DFT results

DFT (PBEsol) run on CdLi2Ag3 [P-3m1, #164] (remark: doubtful) finished: ΔH_mix relative to AgCd (Pm-3m) and AgLi (Pm-3m) = -35.26 meV per atom